Computed values

ordered CdSe0.25Te0.75 (Pmm2, #25), -4.5% (100) biaxial strain, out-of-plane dimension fixed
functional: HSE06@PBE
calculated energy band gap: 1.4 eV